DFT results

KC4Bi2Se (P2/m, no. 10) | r²SCAN+rVV10 | shear modulus: 32 GPa | Young's modulus: 80 GPa
antiperovskite Ca3PbO (Pm-3m, no. 221) | r2SCAN meta-GGA | shear modulus: 50 GPa | Young's modulus: 117 GPa
Sc5InN5 (P4/mmm, no. 123) | DFT (PBEsol) | shear modulus: 84 GPa | Young's modulus: 208 GPa
Ce2ZrO6 (P2_1/m, no. 11) | r2SCAN meta-GGA | shear modulus: 71 GPa | Young's modulus: 187 GPa